Computed values

## B4AsP3 (space group No. 215)
AM05 results
birefringence Δn (ne − no): 0.000

## NaLaOsH6 (space group No. 216)
HLE16 results
birefringence Δn (ne − no): 0.000

## Cd2Be2S3Se (space group No. 160)
PBEsol results
remark: doubtful: two programs disagree under PBEsol
birefringence Δn (ne − no): 0.096

## BaMg3Se4 (space group No. 221)
PBEsol results
birefringence Δn (ne − no): 0.000